Q: What does r2SCAN meta-GGA give for Hᵢ in wurtzite-derived BeCN₂?
A: The volume occupied by a single inserted H atom is 6.8 Å3 and the change in the cell's net magnetic moment due to a single hydrogen interstitial is 1 Bohr magnetons.